Calculated properties

Q: What does DFT-r2SCAN give for the (311) surface of spinel CdAl2O4 [Fd-3m]?
A: The γ_surf is 1.4 J/m².

Task: estimate the r2SCAN+rVV10 result for a (100) slab of In4AsP3 [Amm2, No. 38].
Answer: γ_surf 0.8 J/m²